Calculated properties

[GW (G0W0 from PBEsol)] Be2C [Fm-3m], -2.25% uniaxial strain along [111], other dimensions held: calculated band gap = 1.91 eV
[PBE] MgGa2SiO6 [P-6m2], at 3 GPa: lattice constant a = 3.172 Å, lattice constant c = 11.66 Å, density = 4.704 g/cm³, mean distance to the nearest neighbour = 1.826 Å
[PBE0+D3(BJ)] Nb2O5 [I4/mmm]: calculated band gap = 3.10 eV; vs experiment: Nb2O5 (phase not stated): band gap = 3.4 eV (approximate)
[PET-OMat-S (machine-learned potential)] Bi₂MnCrYb [P3m1, No. 156] (remark: doubtful: it relaxed to a cell whose proportions differ from the given one's by over 8%; without LO-TO splitting): highest zone-center phonon = 162 cm⁻¹